Crystal	Space group	System	Theory	Remark	Result
BiPdSbO6	P312, #149	-	HSE06 + spin-orbit coupling	-	σ_aa/τ at zero doping and T = 900 K 0.00018 ×10¹⁸ per Ω m s; intrinsic σ/τ along c at 900 K 0.00022 ×10¹⁸ per Ω m s
ordered Ba0.5Ca0.5Te2	P4/nbm, #125	at 300 K	r²SCAN+rVV10	-	phonon frequency below which 50% of the heat is carried for a grain size of 100 nm 41 cm^-1; phonon frequency below which 90% of the heat is carried for a grain size of 100 nm 81 cm^-1
ZnIn3AsSe4	P1, #1	electron transport	r²SCAN + spin-orbit coupling	-	Seebeck coefficient at 300 K and a carrier concentration of 1e+18 cm⁻³ -230 μV K⁻¹; Seebeck coefficient at 300 K and a carrier concentration of 1e+19 cm⁻³ -81 μV K⁻¹; Seebeck coefficient at 300 K and a carrier concentration of 1e+20 cm⁻³ -23 μV K⁻¹
Ba2Ca2BiSbSe	I4mm, #107	-	r²SCAN+rVV10 and r²SCAN	signs depend on the cell's orientation	piezoelectric coefficient d15 -2.7 pC/N; piezoelectric coefficient d31 0.3 pC/N; piezoelectric coefficient d33 -1.2 pC/N
BaAu2O4	I4_1/a, #88	at 300 K	r2SCAN	-	a-axis phonon thermal conductivity κ_ph 11 W/m·K; κ_ph ∥ b 11 W/m·K; c-axis lattice thermal conductivity 13 W/m·K
thallium bismuth telluride	R-3m, #166	electron transport	HSE06 + spin-orbit coupling	-	Seebeck coefficient at 600 K and a carrier concentration of 1e+18 cm⁻³ -4 μV K⁻¹; Seebeck coefficient at 600 K and a carrier concentration of 1e+19 cm⁻³ -110 μV K⁻¹; Seebeck coefficient at 600 K and a carrier concentration of 1e+20 cm⁻³ -129 μV K⁻¹
AgHgPS4	Pc	-	r2SCAN	signs depend on the cell's orientation	piezoelectric coefficient e11 0.44 C/m²; piezoelectric coefficient e12 -0.12 C/m²; piezoelectric coefficient e13 -0.32 C/m²; piezoelectric coefficient e15 -0.11 C/m²; piezoelectric coefficient e24 0.15 C/m²; piezoelectric coefficient e26 -0.18 C/m²
schafarzikite-type zinc antimonite	-	-	r2SCAN	-	Zn-projected mean phonon frequency 174 cm^-1; Sb-projected mean phonon frequency 162 cm^-1; O-projected mean phonon frequency 411 cm^-1
SrSnSi3O9	P-6c2	holes	r²SCAN + spin-orbit coupling	-	maximum S²σ/τ at 300 K 12 ×10¹⁰ W/(m K² s); maximum S²σ/τ at 600 K 18 ×10¹⁰ W/(m K² s); maximum S²σ/τ at 900 K 20 ×10¹⁰ W/(m K² s)
AlIrBr6	C2	at 300 K	r²SCAN+rVV10	-	median phonon group velocity (heat-carrying modes, minimum-κ direction) 1.1 km s⁻¹; κ-weighted median phonon lifetime for transport along the least conductive direction 31 ps
kyanite (Al2SiO5)	P-1, #2	-	r2SCAN	-	√⟨u²⟩ per Cartesian component for Al at 298 K 0.057 angstrom; √⟨u²⟩ per Cartesian component for Si at 298 K 0.050 angstrom; √⟨u²⟩ per Cartesian component for O at 298 K 0.061 angstrom
LaAgP2Se6	P-31c	-	HSE06	-	ε_∞ 6.09; index of refraction 2.47; linear birefringence 0.399; sub-bandgap reflectance 0.179; clamped-ion polarisability 40.7 Å³ per formula unit
La3YO6	R-3	-	r2SCAN	without LO-TO splitting	top zone-centre optical mode 557 cm^-1
half-Heusler TbNiSb	F-43m	holes	r²SCAN + spin-orbit coupling	The undoped crystal's own electrons and holes change the coefficient by 10 μV/K or more up to 10¹⁹ per cm³ at 600 K and up to 10²⁰ at 900 K, and the second set's often at heavier doping and lower temperature too. Those values hang on the gap, and on giving electrons and holes the same relaxation time. In the DFT code and without spin-orbit coupling, HSE06 gives these bands a gap of 0.47 eV	Seebeck coefficient at 900 K and a carrier concentration of 1e+18 cm⁻³ 33 μV K⁻¹; Seebeck coefficient at 900 K and a carrier concentration of 1e+19 cm⁻³ 121 μV K⁻¹; Seebeck coefficient at 900 K and a carrier concentration of 1e+20 cm⁻³ 237 μV K⁻¹; Seebeck coefficient at 900 K and a carrier concentration of 1e+21 cm⁻³ 100 μV K⁻¹
MoTe2O7	P2_1/c, #14	-	r2SCAN	-	r.m.s. amplitude of vibration of molybdenum parallel to the a axis at 298 K 0.113 angstrom; Mo rms displacement from equilibrium along b, ⟨u_b²⟩^(1/2), at 298 K 0.091 angstrom; rms displacement of Mo along c at 298 K 0.087 angstrom; r.m.s. amplitude of vibration of tellurium parallel to the a axis at 298 K 0.094 angstrom; Te rms displacement from equilibrium along b, ⟨u_b²⟩^(1/2), at 298 K 0.095 angstrom; rms displacement of Te along c at 298 K 0.090 angstrom
BiAsSe3	P2_1/m, #11	-	HSE06 + spin-orbit coupling	-	undoped electrical conductivity over relaxation time along the best-conducting direction at 600 K 0.020 ×10¹⁸ per Ω m s; undoped electrical conductivity over relaxation time along the best-conducting direction at 900 K 0.28 ×10¹⁸ per Ω m s; electrical conductivity divided by relaxation time (undoped, second-best conducting axis, 600 K) 0.0068 ×10¹⁸ per Ω m s; electrical conductivity divided by relaxation time (undoped, second-best conducting axis, 900 K) 0.12 ×10¹⁸ per Ω m s; intrinsic conductivity per relaxation time σ/τ at 600 K along the least conductive axis 0.0028 ×10¹⁸ per Ω m s; intrinsic conductivity per relaxation time σ/τ at 900 K along the least conductive axis 0.043 ×10¹⁸ per Ω m s